Simulation summary

With PBEsol, we obtain for a neutral zirconium interstitial in HfZr3O8 (Amm2, #38) (24-atom cell, from the pure elements) (remark: doubtful: it includes the strain energy of another functional's geometry) a formation enthalpy of 2.3 eV.

Calculations on a neutral missing zinc atom (site 1 of 2) in MnZnO2 (P1, #1) (32-atom cell, from the pure elements) with revPBE (remark: doubtful: it includes the strain energy of another functional's geometry) yield a formation enthalpy of 2.5 eV.

With PBEsol, we obtain for a neutral missing aluminum atom in Ga3AlPAs3 (Pm, #6) (32-atom cell, from the pure elements) a formation enthalpy of 3.9 eV.

With r2SCAN+rVV10, we obtain for a neutral Se vacancy in 2H-MoSSe (P63mc) (24-atom cell, from the pure elements) (remark: doubtful: it includes the strain energy of another functional's geometry) a formation enthalpy of 2.9 eV.

With PBE, we obtain for a neutral missing arsenic atom in Sr2AsF (P4/mmm, #123) (under -3% of biaxial strain in the (001) plane (on the ordered crystal's own axes), 32-atom cell, from the pure elements) (remark: doubtful: it includes the strain energy of another functional's geometry) a formation enthalpy of 3.8 eV.

Calculations on neutral antisite phosphorus on the antimony sublattice (site 2 of 2) in In4PAsSb2 (R3m, #160) (32-atom cell, from the pure elements) with PBE (remark: doubtful: it includes the strain energy of another functional's geometry) yield a formation enthalpy of -0.5 eV.

With PBE, we obtain for a neutral missing germanium atom (site 5 of 11) in Ge11Si (P3m1, #156) (48-atom cell, Si-rich) (remark: doubtful) a formation enthalpy of 2.1 eV.

With r²SCAN, we obtain for a neutral H interstitial in Sn2Si4C5Ge (P3m1) (36-atom cell, from the pure elements) a formation enthalpy of 0.6 eV.

Calculations on a neutral iron interstitial in Sr2FeH6 (Fm-3m, #225) (36-atom cell, from the pure elements) with PET-OMat-S+D3(BJ) (machine-learned potential) yield a formation enthalpy of 2.1 eV.

Calculations on a neutral missing selenium atom in a sheet of GaSe (under -0.8% of biaxial strain in its plane, 36-atom cell, Ga-rich) with PBEsol yield a formation enthalpy of 1.5 eV.

With PBEsol+D3(BJ), we obtain for a neutral missing cadmium atom (site 5 of 6) in Cd6SSe5 (Cm, #8) (24-atom cell, from the pure elements) (remark: doubtful: it includes the strain energy of another functional's geometry) a formation enthalpy of 3.8 eV.

Calculations on a neutral missing nitrogen atom (site 3 of 8) in In3GaN4 (Pm, #6) (32-atom cell, from the pure elements) with PBE+D3(BJ) (remark: doubtful: it includes the strain energy of another functional's geometry) yield a formation enthalpy of 2.2 eV.

With PBEsol, we obtain for neutral antisite gallium on the arsenic sublattice (site 2 of 6) in In3GaAl2As6 (P3m1, #156) (36-atom cell, from the pure elements) a formation enthalpy of 1.9 eV.

With r2SCAN+D3(BJ), we obtain for a neutral selenium interstitial in Hf2TiSe6 (C2/m, #12) (27-atom cell, from the pure elements) a formation enthalpy of 1.6 eV.

With r²SCAN, we obtain for a neutral missing germanium atom in GeSi2 (C2/m, #12) (under -3% of biaxial strain in the (001) plane ({311} on the underlying cubic axes), 36-atom cell, Ge-rich) (remark: doubtful: it includes the strain energy of another functional's geometry) a formation enthalpy of 3.1 eV.

With PBE, we obtain for a neutral Zr vacancy in Ba2ZrTiO6 (Fm-3m) (40-atom cell, from the pure elements) a formation enthalpy of 14.8 eV.

With r²SCAN, we obtain for a neutral missing carbon atom in rocksalt NbC (Fm-3m, #225) (32-atom cell, Nb-rich) a formation enthalpy of -1.0 eV.

With r²SCAN, we obtain for a neutral missing silicon atom (site 2 of 2) in 6R-CaSi2 (24-atom cell, Ca-rich) a formation enthalpy of 1.9 eV.

Calculations on a neutral missing tungsten atom (site 2 of 2) in W3MoTe8 (P-6m2, #187) (36-atom cell, from the pure elements) with PET-OMat-S (machine-learned potential) (remark: doubtful: it includes the strain energy of another functional's geometry) yield a formation enthalpy of 2.1 eV.

Calculations on a neutral missing titanium atom in TiWAl4 (Amm2, #38) (36-atom cell, from the pure elements) with r²SCAN (remark: doubtful: it includes the strain energy of another functional's geometry) yield a formation enthalpy of 2.1 eV.

Calculations on neutral antisite selenium on the tungsten sublattice (site 3 of 3) in W3MoS4Se4 (Pmm2, #25) (24-atom cell, from the pure elements) with rev-vdW-DF2 yield a formation enthalpy of 5.1 eV.

Calculations on a neutral missing strontium atom in SrCuSb (P6_3/mmc, #194) (24-atom cell, from the pure elements) with SevenNet-0 (machine-learned potential) yield a formation enthalpy of 3.0 eV.

With PBE+D4, we obtain for neutral antisite cadmium on the tellurium sublattice in Cd3ZnS2Te2 (Cmm2, #35) (32-atom cell, from the pure elements) (remark: doubtful: it includes the strain energy of another functional's geometry) a formation enthalpy of 2.1 eV.

Calculations on a neutral interstitial oxygen atom in orthorhombic SiSe2 (Ibam, #72) (36-atom cell, Si-rich) with PBE+D4 (remark: doubtful: it includes the strain energy of another functional's geometry) yield a formation enthalpy of -1.3 eV.

With LDA, we obtain for a neutral O vacancy (site 3 of 5) in coesite (SiO2) (C2/c) (24-atom cell, O-rich) (remark: doubtful: it includes the strain energy of another functional's geometry) a formation enthalpy of 6.3 eV.

With PBE, we obtain for a neutral bromine interstitial in SrCaPBr (P4/mmm, #123) (32-atom cell, from the pure elements) (remark: doubtful: it includes the strain energy of another functional's geometry) a formation enthalpy of 0.2 eV.

Calculations on a neutral In-on-Sc antisite in ScCu2InO4 (P2/m) (32-atom cell, from the pure elements) with PBE yield a formation enthalpy of 4.9 eV.

With r²SCAN, we obtain for a neutral missing silicon atom (next to 2 Ni, 4 Pt and 4 Si) in PtNiSi2 (Pm, #6) (24-atom cell, from the pure elements) a formation enthalpy of 0.6 eV.

Calculations on a neutral Ga vacancy (site 1 of 2) in InGa2AlO6 (R3) (40-atom cell, from the pure elements) with MACE-MPA-0+D3(BJ) (machine-learned potential) yield a formation enthalpy of 8.9 eV.

Calculations on a neutral missing molybdenum atom (next to 6 N) in NbMo2CN2 (P3m1, #156) (24-atom cell, from the pure elements) with PBE yield a formation enthalpy of 1.7 eV.

Calculations on a neutral Cu vacancy in MgCu2 (Fd-3m) (24-atom cell, Cu-rich) with vdW-DF2 (remark: doubtful: it includes the strain energy of another functional's geometry) yield a formation enthalpy of 0.7 eV.

Calculations on neutral antisite arsenic on the bismuth sublattice in Ga2AsBi (P-4m2, #115) (32-atom cell, from the pure elements) with PBE yield a formation enthalpy of -0.7 eV.